r²SCAN+rVV10 run on PH3 adsorbed on fluorinated β-Ga2O3(010), with 2.9 terminal F and 8.7 bridging F per nm², coverage 0.73 per nm², intact (remark: the surface is metastable, as it has a lower form; a bond of the surface opens) finished: net Bader charge on the adsorbate = 0.38 e, vacuum level shift on adsorption = -0.86 eV
r²SCAN+rVV10 run on H2O2 on the hydroxylated (0001) face of alpha-phase Al2O3 bearing 15.3 bridging OH nm⁻², coverage 0.73 × 10¹⁴ cm⁻², molecular state finished: net Bader charge on the adsorbate = -0.04 e, vacuum level shift on adsorption = 0.15 eV
rev-vdW-DF2 run on CH2C(O)CHCO adsorbate on Co(0001) finished: net Bader charge on the adsorbate = -1.31 e, work function change on adsorption (one adsorbate per 0.85 nm²) = -0.42 eV, highest harmonic wavenumber of the adsorbate = 3038 cm-1
rev-vdW-DF2 run on CH3N(CH2)CH2O adsorbate on Cu(111) finished: net Bader charge on the adsorbate = -0.53 e, work function change on adsorption (one adsorbate per 0.9 nm²) = -1.07 eV, highest harmonic wavenumber of the adsorbate = 3076 cm-1
r²SCAN+rVV10 run on NF3 adsorbed on bare Ir(111), coverage 0.98 per nm², intact (remark: at best metastable, as a reacted form is lower in r2SCAN+rVV10) finished: net Bader charge on the adsorbate = -0.11 e, work function change on adsorption = -0.30 eV
rev-vdW-DF2 run on OSiO adsorbate on Mo(321) finished: net Bader charge on the adsorbate = -1.29 e, work function change on adsorption (one adsorbate per 1.11 nm²) = 0.19 eV, highest harmonic wavenumber of the adsorbate = 832 cm-1
r²SCAN+rVV10 run on HF adsorbed on hydroxylated hexagonal La2O3(0001), with 10.0 OH per nm², coverage 0.83 per nm², intact (remark: one of several forms of this termination; the surface is metastable, as it has a lower form; at best metastable, as a reacted form is lower in r2SCAN+rVV10) finished: net Bader charge on the adsorbate = -0.11 e, vacuum level shift on adsorption = 0.57 eV
rev-vdW-DF2 run on Ti(cyclo[CCHCHCHCH]) adsorbed on Si-terminated C54-TiSi2(111) precovered with 2.2 Ti(Cp) per nm², 1.82 nm² surface supercell finished: net Bader charge on the adsorbate = -0.06 e, work function change on adsorption = 0.02 eV, highest harmonic wavenumber of the adsorbate = 3172 cm-1
r²SCAN+rVV10 run on Hf(OEt)4 adsorbed on Si0.5Ge0.5(100)-(2×1), with one H on each dimer atom, coverage 0.41 × 10¹⁴ cm⁻², molecular state (remark: one random arrangement of the alloy; at best metastable, as a reacted form is lower in r2SCAN+rVV10) finished: net Bader charge on the adsorbate = -0.04 e, vacuum level shift on adsorption = -0.26 eV
r²SCAN+rVV10 run on HI adsorbed on α-cristobalite SiO2(101) with 2.4 OSiMe3 and 2.4 OH per nm², coverage 0.61 per nm², intact (remark: one of several forms of this termination) finished: net Bader charge on the adsorbate = 0.03 e, vacuum level shift on adsorption = 0.09 eV
rev-vdW-DF2 run on CH on the (0001) surface of ruthenium precovered with 3.9 nitrogen atoms per nm², 1.02 nm² surface supercell (remark: the search may have missed a lower arrangement of the layer) finished: net Bader charge on the adsorbate = -0.41 e, work function change on adsorption = -0.15 eV, highest harmonic wavenumber of the adsorbate = 3017 cm-1
r²SCAN+rVV10 run on RuCp2 adsorbed on TiN(111), with a full layer of NH in the places of the next N, coverage 1.08 per nm², intact (remark: an idealized termination) finished: net Bader charge on the adsorbate = 0.00 e, work function change on adsorption = -0.03 eV